r²SCAN with HSE06 band edges predicts that interstitial O in AlV3O9 [C2/c] has a number of unpaired electrons per defect of charge +2 of 0.00, a number of unpaired electrons per defect of charge +1 of 1, a number of unpaired electrons per defect of charge 0 of 0.00 and a number of unpaired electrons per defect of charge -2 of 0.00.